Computed values

r2SCAN+rVV10 run on monoclinic Au1 Sc1 Te2 in No. 14 finished: out-of-plane distance between a layer's outermost nuclei = 4.70 Å, bulk interlayer spacing = 7.36 Å, minimum interatomic separation between neighbouring layers = 3.92 Å
r2SCAN+rVV10 run on orthorhombic TiTe3 (titanium tritelluride) in No. 63 finished: out-of-plane distance between a layer's outermost nuclei = 6.55 Å, bulk interlayer spacing = 10.01 Å, minimum interatomic separation between neighbouring layers = 3.97 Å
r2SCAN+rVV10 run on NiIrSe4 in C2/m finished: out-of-plane distance between a layer's outermost nuclei = 2.72 Å, bulk interlayer spacing = 5.03 Å, minimum interatomic separation between neighbouring layers = 3.23 Å
r2SCAN+rVV10 run on rhombohedral In3 S4 in No. 166 finished: out-of-plane distance between a layer's outermost nuclei = 9.22 Å, layer strain upon isolation from the bulk = -0.1 %, bulk interlayer spacing = 12.17 Å, minimum interatomic separation between neighbouring layers = 3.71 Å
r2SCAN+rVV10 run on monoclinic Mn1 Se4 Ta1 in No. 12 finished: out-of-plane distance between a layer's outermost nuclei = 3.08 Å, bulk interlayer spacing = 6.05 Å, minimum interatomic separation between neighbouring layers = 3.63 Å
r2SCAN+rVV10 run on monoclinic Ba2 In1 Rh1 in No. 8 finished: out-of-plane distance between a layer's outermost nuclei = 4.23 Å, bulk interlayer spacing = 8.40 Å, minimum interatomic separation between neighbouring layers = 4.80 Å
r2SCAN+rVV10 run on monoclinic S1 Ta1 Te1 in No. 11 finished: out-of-plane distance between a layer's outermost nuclei = 3.32 Å, bulk interlayer spacing = 6.24 Å, minimum interatomic separation between neighbouring layers = 3.64 Å
r2SCAN+rVV10 run on triclinic C4H6Ag2F6O7S2 in No. 2 finished: out-of-plane distance between a layer's outermost nuclei = 9.52 Å, bulk interlayer spacing = 10.49 Å, minimum interatomic separation between neighbouring layers = 2.54 Å
r2SCAN+rVV10 run on rhombohedral Bi2 Ge3 Te6 in No. 166 finished: out-of-plane distance between a layer's outermost nuclei = 17.88 Å, layer strain upon isolation from the bulk = -0.2 %, bulk interlayer spacing = 20.90 Å, minimum interatomic separation between neighbouring layers = 3.93 Å
r2SCAN+rVV10 run on rhombohedral WSe2 (tungsten diselenide) in No. 160 finished: out-of-plane distance between a layer's outermost nuclei = 3.33 Å, layer strain upon isolation from the bulk = 0.0 %, bulk interlayer spacing = 6.58 Å, minimum interatomic separation between neighbouring layers = 3.77 Å
r2SCAN+rVV10 run on monoclinic Fe1 Ni1 Se4 in No. 12 finished: out-of-plane distance between a layer's outermost nuclei = 2.68 Å, bulk interlayer spacing = 5.22 Å, minimum interatomic separation between neighbouring layers = 3.34 Å
r2SCAN+rVV10 run on trigonal P2 Pd3 S2 Se6 in No. 164 finished: out-of-plane distance between a layer's outermost nuclei = 9.00 Å, layer strain upon isolation from the bulk = -0.3 %, bulk interlayer spacing = 7.35 Å, minimum interatomic separation between neighbouring layers = 3.53 Å
r2SCAN+rVV10 run on monoclinic Sb1 Se3 Sn1 in No. 11 finished: out-of-plane distance between a layer's outermost nuclei = 6.82 Å, bulk interlayer spacing = 9.66 Å, minimum interatomic separation between neighbouring layers = 3.67 Å
r2SCAN+rVV10 run on trigonal Nb3Cl8 (triniobium octachloride) in No. 164 finished: out-of-plane distance between a layer's outermost nuclei = 3.49 Å, layer strain upon isolation from the bulk = 0.0 %, bulk interlayer spacing = 6.13 Å, minimum interatomic separation between neighbouring layers = 3.48 Å
r2SCAN+rVV10 run on tetragonal Br2 Ca2 O2 Zn1 in No. 139 finished: out-of-plane distance between a layer's outermost nuclei = 5.79 Å, layer strain upon isolation from the bulk = -0.4 %, bulk interlayer spacing = 8.26 Å, minimum interatomic separation between neighbouring layers = 3.78 Å
r2SCAN+rVV10 run on orthorhombic CdC2H3PO3·H2O in No. 31 finished: out-of-plane distance between a layer's outermost nuclei = 11.04 Å, bulk interlayer spacing = 8.84 Å, minimum interatomic separation between neighbouring layers = 2.35 Å
r2SCAN+rVV10 run on IrWSe4 in Cm finished: out-of-plane distance between a layer's outermost nuclei = 3.47 Å, bulk interlayer spacing = 6.26 Å, minimum interatomic separation between neighbouring layers = 3.67 Å
r2SCAN+rVV10 run on monoclinic KHCO3 (potassium hydrogen carbonate) in No. 14 finished: out-of-plane distance between a layer's outermost nuclei = 6.79 Å, bulk interlayer spacing = 7.22 Å, minimum interatomic separation between neighbouring layers = 1.55 Å
r2SCAN+rVV10 run on Zn2P2S6 in P-1 finished: out-of-plane distance between a layer's outermost nuclei = 4.09 Å, bulk interlayer spacing = 6.59 Å, minimum interatomic separation between neighbouring layers = 3.67 Å
r2SCAN+U+rVV10 run on monoclinic Cl6 Co1 In1 in No. 5 finished: out-of-plane distance between a layer's outermost nuclei = 2.68 Å, bulk interlayer spacing = 5.75 Å, minimum interatomic separation between neighbouring layers = 3.53 Å
r2SCAN+rVV10 run on rhombohedral C6 Fe1 K1 N3 O3 in No. 148 finished: out-of-plane distance between a layer's outermost nuclei = 10.12 Å, layer strain upon isolation from the bulk = 0.0 %, bulk interlayer spacing = 12.26 Å, minimum interatomic separation between neighbouring layers = 3.12 Å
r2SCAN+rVV10 run on Sn2Se3S in Pmn21 finished: out-of-plane distance between a layer's outermost nuclei = 3.18 Å, layer strain upon isolation from the bulk = -0.2 %, bulk interlayer spacing = 6.20 Å, minimum interatomic separation between neighbouring layers = 3.73 Å
r2SCAN+rVV10 run on rhombohedral Ca1 Pd1 Sr1 Zn1 in No. 160 finished: out-of-plane distance between a layer's outermost nuclei = 3.76 Å, layer strain upon isolation from the bulk = 0.7 %, bulk interlayer spacing = 7.44 Å, minimum interatomic separation between neighbouring layers = 4.34 Å
r2SCAN+rVV10 run on CoFeTe4 in P2/m finished: out-of-plane distance between a layer's outermost nuclei = 3.01 Å, bulk interlayer spacing = 5.56 Å, minimum interatomic separation between neighbouring layers = 3.51 Å